Calculated properties

crystal & symmetry & method & result \\
\hline
cubic CuIrMgTi & F4̄3m & r2SCAN meta-GGA & formation energy from the elements -0.46 eV per atom \\
rhombohedral Mg₄Pt₂Zn & R3̄m & r2SCAN meta-GGA & bulk elastic modulus 86 GPa \\